Computed values

Formula, Space group, Functional, N(EF) with SOC [per eV per atom]
ZrTaAu, P4/nmm, r²SCAN, 0.81
orthorhombic intermetallic Ti₆Pd₅Pt, Immm, r²SCAN, 0.79
tetragonal yttrium iridium gold carbide Y₂IrAuC, P4/mmm, r²SCAN, 0.30
hexagonal intermetallic La₃Mg₃IrAu₂, P6̄2m, r²SCAN, 0.82